DFT results

Compound; Space group; System; Method; Remark; Surface energy γ [J m-2]
Ti(TeO₃)₂ (011); P2₁/c; -; r2SCAN+rVV10; -; 0.62
LaIrSb₃ (110); Pbcm; -; DFT (r2SCAN); -; 0.86
Ba₃Al₆Si₂O₁₆ (010); C2; -; DFT (r2SCAN); may be polar; 1.34
Cs₃TaTe₄ (021); Pnma; -; r2SCAN+rVV10; -; 0.26
RbAsOF₂ (100); P2₁2₁2₁; -; DFT (r2SCAN); perhaps lowered by a distortion; 0.23
Cu2Hg3Ga2S2Cl6; C2/c; (11-3) surface; DFT (r2SCAN); -; 0.13
MgZnAl₄S₈ (311); F-43m; -; DFT (r2SCAN); -; 0.67
Ru₄AlSi₃ (110); Im-3m; -; DFT (r2SCAN); -; 2.03
Nb4CAs3; P63/mmc; (10-12) surface; DFT (r2SCAN); -; 2.08
wurtzite BeS (11-20); -; -; DFT (r2SCAN); -; 0.63
Be2PCl; I-42d; (100) surface; DFT (r2SCAN); -; 0.58
Pt2TiO6; P321; (01-11) surface; r2SCAN+U; may be polar; 1.55